Ga [Cmce] was studied in PBEsol, where its density of electronic states g(E) within roughly 0.2 eV on either side of the Fermi level equals 0.208 states/eV per atom and its ΔE relative to I-43d equals 6.67 meV/atom.

Within PBEsol, MgCu₄S₅ [I-4] is found to have a theoretical E_g of 0.0 eV.